Formula, Case, Functional, Remark, Energy of the initial state relative to the neutral site alone and NH3 in the gas [eV], Energy of the transition state relative to the neutral site alone and NH3 in the gas [eV], Energy of the final state relative to the neutral site alone and NH3 in the gas [eV]
"O vacancy near the interface between amorphous SiO2 and monolayer MoS2, SiO2 on top", "2.5 Å into the amorphous SiO2 from interface 1, total charge 0, reaction: Si-Si + NH3 → Si-NH2 + H-Si", r²SCAN+rVV10, one path at one site in one model; not checked against measurements, -1.01, 0.33, -2.40